Simulation summary

- YScAlN₃ in P3m1, No. 156, +2% [0001] uniaxial strain: GW (G0W0 from PBE) calculated energy band gap 1.08 eV
- CsCl in P6₃/mmc, No. 194: PBEsol lowest Γ-point phonon frequency excluding acoustic modes (imaginary reported as negative) 41.16 1/cm